DFT results

Task: estimate the DFT (LDA) result for the (111) surface of antifluorite K2Se (space group Fm-3m) (17.2 Å film).
Answer: γ_surf 0.22 J m-2